Zn2Si2P2SbAs (space group C2) | hybrid DFT (HSE06) | highest zone-centre vibration of the computed cell 456.8 cm⁻¹ | energy of mixing from ZnSiPAs and ZnSiPSb in the I212121 structure 4.776 meV/atom
KC$_2$N$_2$Br (space group C2/m) | DFT-PBEsol | lattice constant a 7.321 Å | lattice constant b 4.417 Å | lattice constant c 9.069 Å | density 1.940 g/cm³ | mean distance to the nearest neighbour 1.601 Å | β of the conventional cell 93.42 °